Computed values

HISS gives VPt$_{3}$ (Pm$\bar{3}$m) (ε_[001] = -1.5%, uniaxial) a lowest zone-center optical phonon frequency (negative if imaginary) of 125.1 cm⁻¹.
HSE06 predicts that Sb$_{3}$AlP$_{3}$As (Amm2) has an electronic density of states near the Fermi level (within about 0.4 eV) of 0.233 states/eV per atom.